r2SCAN+U run on O6Ta2V in C2/m, at 600 K finished: frequency below which heat is carried (50%) = 63 cm-1, frequency below which heat is carried (90%) = 447 cm-1
HSE06 with spin–orbit coupling run on Cu3NbO4 in I-42m finished: undoped conductivity over relaxation time (a, 900 K) = 0.0042 ×10¹⁸ per Ω m s, undoped conductivity over relaxation time (c, 900 K) = 0.0044 ×10¹⁸ per Ω m s